First-principles data

Compound, Symmetry, Case, Theory, Calculated lowest direct bandgap [eV]
WMoO₄, P6̄m2, -, DFT-PBEsol, 1.278
ScLuO₃, P2₁/m, -, DFT-r2SCAN, 4.619
AlPS₄, I222, -, DFT (LDA), 2.481
SrCaTiSnO6, Pmm2, -, DFT-HSE06, 5.369
GaBNAs, P6̄m2, 1 GPa, HSE06+D3(BJ), 0.247
Ba₆SiGeO₁₀, I4̄2m, +1% isotropic strain within the (110) plane, DFT-PBE, 3.297
Y₂ScInN₄, Pmmm, -, TPSS, 0.692
Al₃Sb₂As, P3m1, -, PBE0@PBE, 1.594